Calculated properties

HSE06 on r²SCAN geometries gives an O atom (bonded to 2 Ga; to 2 Ga and 1 Zn without the defect; 1.56 Å from the defect) at interstitial H (charge +1; as a hydroxyl; nearest metals Ga at 2.3 Å, Ga at 2.4 Å, Zn at 2.5 Å, Zn at 2.6 Å and Ga at 3.1 Å) in a-InGaZnO (In:Ga:Zn = 1:4:1) (remark: such values missed their lab check; a learned potential made the glass) a ¹⁷O quadrupolar coupling constant C_Q of -4.66 MHz.
HSE06 on r²SCAN geometries predicts that an O atom (bonded to 2 In and 1 Ga; 3.04 Å from the defect) at an O vacancy (charge 0; the missing O was bonded to 2 In and 2 Ga; nearest metals In at 1.9 Å, Ga at 1.9 Å, Ga at 2.4 Å, In at 2.4 Å and In at 3.6 Å) in a-InGaZnO (In:Ga:Zn = 2:3:1) (remark: such values missed their lab check; a learned potential made the glass) has a ¹⁷O quadrupolar coupling constant C_Q of 6.16 MHz.
LAK on r²SCAN geometries predicts that an O atom (bonded to 3 In and 1 Ga at 1.81 to 2.63 Å) in amorphous InGaO_x (In/Ga = 2/1) (defect-free, melt-quenched sample 3) (remark: such values missed their lab check; a learned potential made the glass) has a ¹⁷O quadrupolar coupling constant C_Q of 2.91 MHz.
HSE06 on r²SCAN geometries gives an O atom (bonded to 2 In, 1 Ga and 1 Zn; 3.82 Å from the defect) at an O vacancy holding one H (charge -1; as H on metal; the missing O was bonded to 3 In; nearest metals In at 2.1 Å, In at 2.6 Å, In at 2.6 Å, Ga at 2.6 Å and Ga at 3.1 Å) in a-InGaZnO (In:Ga:Zn = 2:1:3) (remark: such values missed their lab check; a learned potential made the glass; the structure isn't a minimum in HSE06; it may ionize in a larger cell; metals trap two of the electrons, and in HSE06 such forms are almost never as stable as charge +1) a ¹⁷O quadrupolar coupling constant C_Q of 1.80 MHz.
HSE06 on r²SCAN geometries gives an O atom (bonded to 1 In and 3 Zn; 3.86 Å from the defect) at interstitial H (charge +1; as a hydroxyl; nearest metals Zn at 2.4 Å, Zn at 2.4 Å, Zn at 2.5 Å, Zn at 2.6 Å and In at 2.6 Å) in amorphous In-Zn oxide (In:Zn = 1:2) (remark: such values missed their lab check; a learned potential made the glass) a ¹⁷O quadrupolar coupling constant C_Q of -2.80 MHz.
r²SCAN with semicore states predicts that an O atom (bonded to 3 In and 1 Zn at 2.04 to 2.22 Å) in a-InGaZnO (In:Ga:Zn = 2:1:1) (defect-free, melt-quenched sample 8) (remark: such values missed their lab check; a learned potential made the glass) has a ¹⁷O quadrupolar coupling constant C_Q of 1.94 MHz.
r²SCAN with semicore states gives an O atom (bonded to 1 In and 2 Ga at 1.84 to 2.18 Å) in amorphous In-Ga-Zn oxide (In:Ga:Zn = 1:3:2) (defect-free, quenched sample 8) (remark: such values missed their lab check; a learned potential made the glass) a ¹⁷O quadrupolar coupling constant C_Q of 4.65 MHz.
LAK on r²SCAN geometries gives an O atom (bonded to 2 In and 1 Ga at 1.85 to 2.11 Å) in amorphous In-Ga oxide (In:Ga = 3:1) (defect-free, quenched sample 8) (remark: such values missed their lab check; a learned potential made the glass) a ¹⁷O quadrupolar coupling constant C_Q of 5.34 MHz.
LAK on r²SCAN geometries predicts that an O atom (bonded to 3 Ga at 1.83 to 1.90 Å) in amorphous GaZnO_x (Ga/Zn = 1/5) (defect-free, melt-quenched sample 5) (remark: such values missed their lab check; a learned potential made the glass) has a ¹⁷O quadrupolar coupling constant C_Q of 5.24 MHz.
HSE06 on r²SCAN geometries gives an O atom (bonded to 1 In and 2 Ga; 3.88 Å from the defect) at interstitial H (charge -1; as H on metal; nearest metals In at 1.8 Å, Ga at 2.5 Å, Ga at 2.7 Å, Ga at 2.9 Å and Ga at 3.0 Å) in amorphous In-Ga oxide (In:Ga = 1:5) (remark: such values missed their lab check; a learned potential made the glass; usually not the lowest form at this charge) a ¹⁷O quadrupolar coupling constant C_Q of 5.72 MHz.
LAK on r²SCAN geometries gives an O atom (bonded to 3 Ga; 3.73 Å from the defect) at interstitial H (charge +1; as a hydroxyl; nearest metals Ga at 2.3 Å, Ga at 2.4 Å, Ga at 2.4 Å, Ga at 2.5 Å and Ga at 2.9 Å) in amorphous form of Ga2O3 (remark: such values missed their lab check; a learned potential made the glass) a ¹⁷O quadrupolar coupling constant C_Q of 4.63 MHz.
LAK on r²SCAN geometries predicts that an O atom (bonded to 1 In, 1 Ga and 1 Zn at 1.83 to 2.11 Å) in a-InGaZnO (In:Ga:Zn = 1:1:2) (defect-free, melt-quenched sample 8) (remark: such values missed their lab check; a learned potential made the glass) has a ¹⁷O quadrupolar coupling constant C_Q of -4.46 MHz.
LAK on r²SCAN geometries gives an O atom (bonded to 3 In; 2.71 Å from the defect) at an O vacancy (charge 0; the missing O was bonded to 4 In; nearest metals In at 2.0 Å, In at 2.2 Å, In at 2.5 Å, In at 2.5 Å and In at 3.4 Å) in amorphous form of In2O3 (remark: such values missed their lab check; a learned potential made the glass; it may ionize in a larger cell) a ¹⁷O quadrupolar coupling constant C_Q of 4.06 MHz.
DFT-r2SCAN predicts that an O atom (bonded to 1 In, 1 Ga and 2 Zn; 3.20 Å from the defect) at an O vacancy (charge +2; the missing O was bonded to 2 In, 1 Ga and 1 Zn; nearest metals In at 2.0 Å, Ga at 2.1 Å, In at 2.6 Å, Zn at 2.8 Å and Zn at 3.2 Å) in a-InGaZnO (In:Ga:Zn = 3:1:2) (remark: such values missed their lab check; a learned potential made the glass; includes a lasting rearrangement of the glass; the sign means little, as η is near 1) has a ¹⁷O quadrupolar coupling constant C_Q of 1.73 MHz and an EFG asymmetry parameter η of 0.91.
HSE06 on r²SCAN geometries gives an O atom (bonded to 1 In, 1 Ga and 2 Zn; 2.82 Å from the defect) at an O vacancy holding two H (charge 0; as two H on metals; the missing O was bonded to 2 In and 1 Ga; nearest metals In at 1.8 Å, Ga at 2.0 Å, In at 2.9 Å, Zn at 3.1 Å and In at 3.3 Å) in amorphous In-Ga-Zn oxide (In:Ga:Zn = 3:1:1) (remark: such values missed their lab check; a learned potential made the glass; includes a lasting rearrangement of the glass) a ¹⁷O quadrupolar coupling constant C_Q of 2.98 MHz.
LAK on r²SCAN geometries gives an O atom (bonded to 2 Ga and 1 Zn; 3.21 Å from the defect) at interstitial H (charge -1; as H on metal; nearest metals Ga at 1.7 Å, Ga at 1.8 Å, Ga at 2.8 Å, Ga at 3.0 Å and Ga at 3.6 Å) in amorphous GaZnO_x (Ga/Zn = 5/1) (remark: such values missed their lab check; a learned potential made the glass; usually not the lowest form at this charge; includes a lasting rearrangement of the glass) a ¹⁷O quadrupolar coupling constant C_Q of 5.87 MHz.
HSE06 on r²SCAN geometries predicts that an O atom (bonded to 5 Zn; 3.91 Å from the defect) at interstitial H (charge -1; as a hydroxyl; nearest metals Zn at 2.3 Å, Zn at 2.5 Å, Zn at 2.7 Å, In at 2.7 Å and In at 2.7 Å) in amorphous In-Zn oxide (In:Zn = 1:3) (remark: such values missed their lab check; a learned potential made the glass; it may ionize in a larger cell; metals trap two of the electrons, and in HSE06 such forms are almost never as stable as charge +1) has a ¹⁷O quadrupolar coupling constant C_Q of 2.88 MHz.
HSE06 on r²SCAN geometries gives an O atom (bonded to 1 In, 2 Ga and 1 Zn; 2.48 Å from the defect) at an O vacancy (charge +2; the missing O was bonded to 1 Ga and 2 Zn; nearest metals Zn at 2.1 Å, Ga at 2.1 Å, Zn at 2.9 Å, In at 2.9 Å and Ga at 3.1 Å) in melt-quenched amorphous InGaZnO4 (quench rate 3 K/ps) (remark: such values missed their lab check; a learned potential made the glass; includes a lasting rearrangement of the glass) a ¹⁷O quadrupolar coupling constant C_Q of 3.89 MHz.
HSE06 on r²SCAN geometries gives an O atom (bonded to 1 In and 2 Ga; 3.32 Å from the defect) at an O vacancy (charge 0; the missing O was bonded to 3 In and 1 Ga; nearest metals Ga at 1.8 Å, In at 2.0 Å, In at 2.0 Å, In at 2.8 Å and In at 3.6 Å) in amorphous InGaO_x (In/Ga = 1/2) (remark: such values missed their lab check; a learned potential made the glass) a ¹⁷O quadrupolar coupling constant C_Q of 4.32 MHz.
r²SCAN with semicore states gives an O atom (bonded to 4 In at 2.18 to 2.25 Å) in amorphous InZnO_x (In/Zn = 1/1) (defect-free, melt-quenched sample 5) (remark: such values missed their lab check; a learned potential made the glass) a ¹⁷O quadrupolar coupling constant C_Q of -2.37 MHz.
LAK on r²SCAN geometries predicts that an O atom (bonded to 3 Ga at 1.88 to 1.99 Å) in amorphous GaZnO_x (Ga/Zn = 2/1) (defect-free, melt-quenched sample 6) (remark: such values missed their lab check; a learned potential made the glass) has a ¹⁷O quadrupolar coupling constant C_Q of 4.49 MHz.
DFT-r2SCAN predicts that an O atom (bonded to 1 Ga and 3 Zn; 2.89 Å from the defect) at interstitial H (charge -1; as a hydroxyl; nearest metals Zn at 2.5 Å, Ga at 2.5 Å, Zn at 2.5 Å, Ga at 2.6 Å and Ga at 3.0 Å) in amorphous GaZnO_x (Ga/Zn = 1/1) (remark: such values missed their lab check; a learned potential made the glass; metals trap two of the electrons; includes a lasting rearrangement of the glass) has a ¹⁷O quadrupolar coupling constant C_Q of 4.62 MHz and an EFG asymmetry parameter η of 0.66.
LAK on r²SCAN geometries predicts that an O atom (bonded to 1 In, 1 Ga and 1 Zn at 1.85 to 2.06 Å) in a-InGaZnO (In:Ga:Zn = 2:1:2) (defect-free, melt-quenched sample 5) (remark: such values missed their lab check; a learned potential made the glass) has a ¹⁷O quadrupolar coupling constant C_Q of 3.65 MHz.
HSE06 on r²SCAN geometries gives an O atom (bonded to 4 Zn; 3.71 Å from the defect) at an O vacancy (charge +2; the missing O was bonded to 2 In and 2 Zn; nearest metals Zn at 2.0 Å, In at 2.4 Å, Zn at 2.6 Å, In at 2.9 Å and Zn at 3.3 Å) in amorphous InZnO_x (In/Zn = 1/5) (remark: such values missed their lab check; a learned potential made the glass) a ¹⁷O quadrupolar coupling constant C_Q of -2.38 MHz.